DFT results

| Formula | Case | Method | Remark | Initial-state oxygen 1s core-electron binding energy minus its mean value in the film without defects [eV] | Change in the atom's initial-state O 1s binding energy on introducing the defect [eV] |
|---|---|---|---|---|---|
| a-InGaZnO4 (cooling rate 270 K/ps) | O atom (bonded to 1 In and 2 Ga; 2.63 Å from the defect) at an O vacancy holding one H (charge +1; as H on metal; the missing O was bonded to 2 In and 1 Zn; nearest metals Zn at 1.9 Å, In at 2.1 Å, In at 2.3 Å, Ga at 3.2 Å and Ga at 3.3 Å) | r²SCAN | not checked against measurements; a learned potential made the glass; without the cell's charged background, about 0.2 eV higher per unit of positive charge; with the core hole its sign may differ | 0.25 | 0.28 |